## La3Y3Li3Mg2Al [Imm2], in the unit cell of La3Y3Zn3Mg2Al
HSEsol results
theoretical E_gap: 0.0 eV

## Ni2SnSb [R-3m], in the unit cell of Au2SnSb
PBEsol+DMFT results
theoretical E_gap: 0.0 eV

## pirquitasite (silver zinc tin sulfide) [I-4], at 2 GPa
HSE06 results
theoretical E_gap: 1.7 eV

## NaCO3 [R-3c]
GGA-PBEsol results
theoretical E_gap: 0.0 eV